First-principles data

DFT-LDA predicts that Mg3Cd2ZnS6 (space group P-4m2) has an electron effective mass of 0.20 m0.

r2SCAN meta-GGA predicts that BiAs3Se6 (space group P2_1/m) (biaxially strained by -0.75% in the (001) plane) has an electron effective mass of 0.26 m0.

HSE06 hybrid DFT predicts that CsNa2TaSe3O (space group Cm) (pressure: 1 GPa) has an electron effective mass of 1.50 m0.

r2SCAN meta-GGA gives ordered Ge1.5Si1.5N4 (space group R3) (-3% [0001] uniaxial strain) an electron effective mass of 0.39 m0.

r2SCAN+D3(BJ) predicts that C2H6N10O2 (space group P-1) (biaxially strained by -1% in the (001) plane) (remark: doubtful) has an electron effective mass of 4.21 m0.

DFT (PBEsol) gives Cs4AuH3 (space group Fmmm) (ordered, space group Fmm2) an electron effective mass of 0.35 m0.

DFT (PBEsol) gives Ba2PbZr3O9 (space group C2) (biaxially strained by +2.4% in the (100) plane) an electron effective mass of 0.67 m0.

LDA+U gives SrMgO2 (space group Cmcm) an electron effective mass of 0.35 m0.